Simulation summary

[r2SCAN meta-GGA] La3Cu2Sn7 (space group Cmmm): CIE L* = 80, a* coordinate in CIELAB color space = 2, color parameter b* = 1, C* (CIELAB color) = 2
[r2SCAN+rVV10] RbMg(NH)(NH2) (space group Pnma): conduction-band effective mass = 0.38 m₀
[r2SCAN meta-GGA] HoAsSe (space group Pnma): volume-normalised absorption cross-section of a small spherical particle in water over 400–700 nm = 14 μm²/μm³, volume-normalised absorption cross-section of a small spherical particle in water over 700–1350 nm = 3.2 μm²/μm³
[r2SCAN meta-GGA] SrMnS2 (space group Cmcm): hole mass parallel to the c-axis = 0.78 m₀, mh* along a = 3.8 m₀, b-axis hole effective mass = 10 m₀